[r²SCAN+U] delafossite silver cobaltite in R-3m: nearest neighbours (Co–O) = 1.91 Å, nearest neighbours (Ag–O) = 2.10 Å
[r²SCAN+U] Cs2TlNpCl6 in Pmmn: volume = 39.5 Å³ per atom
[HSE06 hybrid DFT] FeH2Br5 in P21/m: sizes of the largest moments within atomic spheres (Fe) = 3.86 μB, sizes of the largest moments within atomic spheres (Br) = 0.18 μB
[r2SCAN meta-GGA] La6HfO12 in R-3: quadrupole coupling size (Hf) = 2167 MHz, highest NQR line (Hf) = 464 MHz
[r2SCAN meta-GGA] CeAu2In in Fm-3m: log moment slope with log volume = 0.75, hydrostatic bulk modulus = 84.6 GPa
[r²SCAN+rVV10] Ca4SbBr5 in C2/m: mean Bader basin volume (Ca) = 14.5 Å³, mean Bader basin volume (Sb) = 48.2 Å³, mean Bader basin volume (Br) = 42.7 Å³
[r2SCAN meta-GGA] YIrB4 in Cmmm: volume = 10.2 Å³ per atom
[r2SCAN meta-GGA] ZrTi2GaN in P4/mmm: magnetic moment = 0.00 μB per atom
[r2SCAN meta-GGA] Ag5F in Cmmm: states at the Fermi level per eV per atom of its element (Ag 4d) = 0.041, states at the Fermi level per eV per atom of its element (F 2p) = 0.086
[r²SCAN + spin-orbit coupling] Cu6Zn3As4S12 in R3: valence spin splitting = 0.00 meV, valence spin splitting coefficient α = 0.09 eV Å, conduction spin splitting = 4 meV
[r2SCAN meta-GGA] Ra4TeSe3 in Pmmm: r2SCAN gap without the coupling = 2.40 eV
[r2SCAN meta-GGA] LaPd6Al4 in P-6m2: resistivity times mean free path along worst axis = 17.7 ×10⁻¹⁶ Ω m²
[r²SCAN+U] Ba3La7Cr7Ti3O30 in P1: gap slope with pressure = -10.3 meV/GPa, calculated gap slope with log volume = 1.92 eV, log moment slope with log volume = 0.22, hydrostatic bulk modulus = 186 GPa
[r2SCAN meta-GGA] ScNbGa in P4/nmm: plasma frequency = 3.87 eV, rms Fermi velocity = 5.73 ×10⁵ m/s, resistivity times mean free path = 20.0 ×10⁻¹⁶ Ω m², lowest plasma frequency = 1.22 eV, highest plasma frequency = 4.67 eV, resistivity times mean free path along best axis = 14.0 ×10⁻¹⁶ Ω m²
[r2SCAN meta-GGA] AgSe in P-1: formation energy = -0.06 eV per atom
[r2SCAN meta-GGA] CaPt2Au3 in P6/mmm: mean Bader basin volume (Ca) = 14.2 Å³, mean Bader basin volume (Pt) = 20.7 Å³, mean Bader basin volume (Au) = 20.7 Å³